Calculated properties

r²SCAN on HSE06 geometries run on cubic yttrium oxide (Ia-3, no. 206), Al replacing Y, charge +2, spin 1, on the Y site with 6 O at a mean 2.28 Å, about C2 symmetry, nucleus: Y with 6 O at 2.22 to 2.48 Å, 2.34 Å from the atom with the most spin, mean of 2 alike (remark: the isotropic part lacks core polarization) finished: A_iso(⁸⁹Y) = 2.73 MHz, axial component b of the ⁸⁹Y hyperfine tensor (where A∥ = a + 2b) = 0.13 MHz